crystal, symmetry, functional, remark, hole effective mass (harmonic mean over directions) [m_0]
Ba2 Bi1 O6 Os1, R-3, r2SCAN+SOC, not the ground state; doubtful, 2.082